First-principles data

## ordered W0.5Mo0.5AsBr (No. 156)
PET-MAD-S 1.6+D3(BJ) (machine-learned potential) results
bulk modulus B_0: 52 GPa

## ordered PtSSe0.5Te0.5 (No. 1), ordered, space group Cm, 54% unlike pairs
DFT (LDA) results
near-Fermi-level density of states (DOS, window half-width ≈ 0.4 eV): 0.293 states/eV per atom

## La2STeH2 (No. 164)
WC results
computed band gap: 1.7 eV

## C6H14N2Te10 (P-1)
rVV10 results
remark: without LO-TO splitting
maximum zone-center phonon frequency (no LO-TO splitting): 2947 cm-1

## Sc2TiP3 (No. 164)
TM results
near-Fermi-level density of states (DOS, window half-width ≈ 0.2 eV): 0.366 states/eV per atom

## Sc4ZrFe5 (No. 123), at p = 6 GPa
MS-PBEl results
net spin moment: 0.4 μB/atom

## MgSn5O6 (No. 99), under biaxial strain of -1% in the (001) plane
HSE06@PBE results
computed lowest direct bandgap: 1.937 eV

## Cu2GeSeS2 (No. 9)
r²SCANh results
computed band gap: 0.8 eV

## VFe2Pt2 (No. 12)
r²SCAN-L results
remark: doubtful
net spin moment: 0.9 μB/atom

## ilmenite-type CuVO3 (R-3)
DFT-HSE06 results
computed band gap: 1.7 eV

## Cu4LiAl (C2/m), -1% uniaxial strain along [001]
DFT-PBEsol results
V/N: 12 Å³ per atom

## CmPt2 (No. 227)
DFT-r2SCAN results
V/N: 19 Å³ per atom

## ZrCo6P4 (No. 187), (10-10) biaxial strain, ε_∥ = +2.4%, ε_⊥ = 0
PET-OMat-S (machine-learned potential) results
strain energy per atom: 18.68 meV per atom
half-trace of the in-plane stress tensor (compression negative): 10.21 GPa

## Ag3P11 (No. 8), under biaxial strain of -1.5% in the (001) plane
DFT-r2SCAN results
lattice parameter a: 12.83 Å
lattice constant b: 7.460 Å
cell length c: 6.665 Å
density ρ: 3.924 g/cm3
nearest-neighbor distance averaged over all atoms: 2.244 Å
shortest bond length from Ag to its first coordination sphere: 2.468 Å
experimental value: unstrained Ag3P11 (monoclinic, Cm): density = 3.88 g/cm³ (X-ray density, X-ray diffraction)

## ScAgCuAl (No. 216)
DFT-HSE06 results
V/N: 16 Å³ per atom

## Ba3Al2O6 (I4/mmm)
TASK results
orientationally averaged effective hole mass (harmonic average): 1.165 m_0

## ordered TiTe1.25S0.75 (No. 8), in the Hf4Te5S3 lattice
DFT (LDA) results
remark: doubtful: the average over energy may be far from the value at the Fermi level itself, and can even change the other way
near-Fermi-level density of states (DOS, window half-width ≈ 0.4 eV): 0.513 states/eV per atom

## LaYSn2Sb2O12 (No. 157), (0001) biaxial strain, ε_∥ = +2.25%, ε_⊥ = 0
DFT-r2SCAN results
electron effective mass: 0.51 m_0

## TaW3Se8 (No. 187)
rev-vdW-DF2 results
near-Fermi-level density of states (DOS, window half-width ≈ 0.4 eV): 0.227 states/eV per atom

## LaH2I (No. 166)
PBEsol+D3(BJ) results
remark: without LO-TO splitting
maximum zone-center phonon frequency (no LO-TO splitting): 1095 cm-1

## ScMnBr5 (No. 15)
DFT-PBEsol results
V/N: 32 Å³ per atom

## ordered Zn0.25Cd0.75Te0.25Se0.75 (No. 160)
MACE-MPA-0 (machine-learned potential) results
VRH shear modulus G: 15.29 GPa
modulus of elasticity (Hill average): 40.86 GPa
c11: 66.14 GPa
c12: 31.03 GPa
c13: 26.87 GPa
c33: 72.54 GPa

## YCo2Mg3 (No. 191)
r²SCAN+SOC results
net spin moment: 0.5 μB/atom

## Li2SrSnSe4 (No. 121)
evGW@r²SCAN results
computed lowest direct bandgap: 3.626 eV